Simulation summary

Crystal; Symmetry; System; Theory; Largest shift of a host atom [Å]
Hf5ZrN5; C2/m; neutral O interstitial, 44-atom cell; r²SCAN; 0.103